A Ga atom (neighbours O at 1.84, 1.84 and 2.02 Å; nearest metal Zn at 2.78 Å; 2.04 Å from the defect) with the most spin in its sphere at an O vacancy (charge +1; the missing O was bonded to 1 In, 1 Ga and 2 Zn; nearest metals Zn at 1.9 Å, Ga at 2.0 Å, In at 2.5 Å, Zn at 2.9 Å and Ga at 3.7 Å) in melt-quenched amorphous InGaZnO4 (quench rate 3 K/ps) was studied in r²SCAN (remark: a learned potential made the glass; this form is never the stable one in HSE06), where its s-projected atomic spin population (PAW sphere) equals 0.155 electrons, its p contribution to the atom's net spin in its projector augmented-wave (PAW) sphere equals 0.121 electrons and its d spin density integrated over the atom's PAW sphere equals 0.002 electrons.